monoclinic Ag2CdSiTeSe3 (Cm), vacant Cd site (VCd); r²SCAN+rVV10 with HSE06 band edges; number of unpaired electrons in the 0 charge state 0.00; number of unpaired electrons in the -1 charge state 1; number of unpaired electrons in the -2 charge state 0.00
BiIn3S4 (Cc), S on In's site; HSE06 hybrid DFT; (+3/+1) defect level above the top of the valence band 0.46 eV; (+3/+1) defect level below the bottom of the conduction band 0.74 eV
hexagonal CaNiAl9(10-10) (P63/mmc), terminated by half a layer of Ca, with Al beneath; r2SCAN meta-GGA; Ca surface-atom displacement along the outward normal, referenced to the slab center -0.46 Å
AgPS (Pnma), P vacancy; r²SCAN with HSE06 band edges; number of unpaired electrons in the +1 charge state 0.00; number of unpaired electrons in the 0 charge state 1; number of unpaired electrons in the -1 charge state 0.00